Computed values

Compound	Symmetry	Theory	Result
La2IrZn2	C2/m, no. 12	r2SCAN	electric field gradient Vzz at Ir -37.7 ×10²¹ V/m²; asymmetry parameter of the electric field gradient at Ir 0.47; magnitude of the Ir quadrupole coupling constant 745 MHz; highest NQR transition frequency for Ir 386 MHz
LaRhPt4	Cmmm, no. 65	r2SCAN	electric field gradient Vzz at Rh -2.24 ×10²¹ V/m²; asymmetry parameter of the electric field gradient at Rh 0.58
IrPd2Zn4	I4/mmm, no. 139	r2SCAN	electric field gradient Vzz at Ir 12.2 ×10²¹ V/m²; asymmetry parameter of the electric field gradient at Ir 0.00; magnitude of the Ir quadrupole coupling constant 241 MHz; highest NQR transition frequency for Ir 121 MHz
Nb3RuPt2	Pmma, no. 51	r2SCAN	electric field gradient Vzz at Pt 6.36 ×10²¹ V/m²; asymmetry parameter of the electric field gradient at Pt 0.92
Ir2VGa	P4/mmm	r2SCAN	electric field gradient Vzz at Ir 15.2 ×10²¹ V/m²; asymmetry parameter of the electric field gradient at Ir 0.02; magnitude of the Ir quadrupole coupling constant 300 MHz; highest NQR transition frequency for Ir 150 MHz
La2OsO5	I4/m, no. 87	r2SCAN	electric field gradient Vzz at Os 75.9 ×10²¹ V/m²; asymmetry parameter of the electric field gradient at Os 0.00
La4IrTeSe2	P2/m, no. 10	r2SCAN+rVV10	electric field gradient Vzz at Ir -54.5 ×10²¹ V/m²; asymmetry parameter of the electric field gradient at Ir 0.22; magnitude of the Ir quadrupole coupling constant 1076 MHz; highest NQR transition frequency for Ir 542 MHz
TiAgAu	P4/nmm, no. 129	r2SCAN	electric field gradient Vzz at Au -20.0 ×10²¹ V/m²; asymmetry parameter of the electric field gradient at Au 0.00; magnitude of the Au quadrupole coupling constant 264 MHz; highest NQR transition frequency for Au 132 MHz
AuP2	C2/c, no. 15	r2SCAN	electric field gradient Vzz at Au 35.5 ×10²¹ V/m²; asymmetry parameter of the electric field gradient at Au 0.16; magnitude of the Au quadrupole coupling constant 469 MHz; highest NQR transition frequency for Au 235 MHz
V2FePt	P4/mmm, no. 123	r2SCAN	electric field gradient Vzz at Pt -6.14 ×10²¹ V/m²; asymmetry parameter of the electric field gradient at Pt 0.00
TiPt3	P63/mmc	r2SCAN	electric field gradient Vzz at Pt 9.16 ×10²¹ V/m²; asymmetry parameter of the electric field gradient at Pt 0.36
Sr3Au2Zn3	Cmcm	r2SCAN	electric field gradient Vzz at Au 23.7 ×10²¹ V/m²; asymmetry parameter of the electric field gradient at Au 0.10; magnitude of the Au quadrupole coupling constant 314 MHz; highest NQR transition frequency for Au 157 MHz
MgAuAl	Pnma, no. 62	r2SCAN	electric field gradient Vzz at Au 21.1 ×10²¹ V/m²; asymmetry parameter of the electric field gradient at Au 0.63
PtInGa3	P2_1/m, no. 11	r2SCAN	electric field gradient Vzz at Pt -12.7 ×10²¹ V/m²; asymmetry parameter of the electric field gradient at Pt 0.50
YIrSbO	P4/nmm, no. 129	r2SCAN	electric field gradient Vzz at Ir 12.2 ×10²¹ V/m²; asymmetry parameter of the electric field gradient at Ir 0.00; magnitude of the Ir quadrupole coupling constant 242 MHz; highest NQR transition frequency for Ir 121 MHz
BaIrIn3	Pnma, no. 62	r2SCAN	electric field gradient Vzz at Ir -2.02 ×10²¹ V/m²; asymmetry parameter of the electric field gradient at Ir 0.73